- CoNiCu in I4mm: r2SCAN meta-GGA (remark: without LO-TO splitting) highest zone-center phonon 266 cm⁻¹
- Cr3Si-type V3Pt: CHGNet 0.3.0 (machine-learned potential) (remark: without LO-TO splitting) highest zone-center phonon 143 cm⁻¹
- InAl3P3Bi in P3m1, trigonal, at a pressure of 1.5 GPa: r2SCAN meta-GGA (remark: without LO-TO splitting) highest zone-center phonon 447 cm⁻¹
- GeTe (germanium(II) telluride) in I4/m, tetragonal: rVV10 (remark: without LO-TO splitting) highest zone-center phonon 187 cm⁻¹; vs expt.: GeTe (rhombohedral, R3m): highest zone-centre phonon 122 cm⁻¹ (A1 mode, Raman)